Calculated properties

crystal & space group & lab value & theory & result \\
\hline
Tl2MgV3F12 & C2/m & - & r²SCAN+U & net spin moment μ$_S$ from a spin-orbit calculation 7.00 μB per formula unit \\
Cr$_3$FeNi$_{12}$ intermetallic & P4/mmm & - & r2SCAN & Bader partial charge averaged over Cr sites 0.84 e; Bader partial charge averaged over Fe sites 0.53 e; Bader partial charge averaged over Ni sites -0.25 e \\
K1 O12 P3 Sn4 & R3c & density = 3.999 g/cm³ (X-ray density, X-ray diffraction) & r2SCAN & convex hull distance ΔE$_{hull}$ 0.0 meV atom⁻¹; cohesive energy (E$_{coh}$) 5.00 eV atom⁻¹; mass per unit volume 3.87 g cm⁻³; formation enthalpy with spin-orbit coupling -2.084 eV atom⁻¹ \\
Sc2Hf2Co3 & R-3m & - & r2SCAN & volume scaling exponent of the magnetic moment 4.42; incompressibility K 104 GPa \\